{"compound": "Al5PdTi", "space_group": "P4/mmm", "method": "SevenNet-0 (machine-learned potential)", "lowest optical phonon frequency at Γ (imaginary shown as negative) [1/cm]": 89.83}
{"compound": "NbNi", "space_group": "P21/m", "system": "on the lattice of NiHf", "method": "HSE06", "lowest optical phonon frequency at Γ (imaginary shown as negative) [1/cm]": 98.23}
{"compound": "CsRbCd2P2", "space_group": "P4mm", "system": "+1.6% biaxial strain in the (001) plane, other dimensions held", "method": "HSE06", "lowest optical phonon frequency at Γ (imaginary shown as negative) [1/cm]": 57.26}
{"compound": "Sr4Ba3O7", "space_group": "Immm", "system": "-2.4% uniaxial strain along [001]", "method": "r2SCAN", "lowest optical phonon frequency at Γ (imaginary shown as negative) [1/cm]": 58.37, "direction-averaged optical dielectric constant": 3.709, "long-wavelength refractive index n∞ averaged over polarisation directions": 1.926}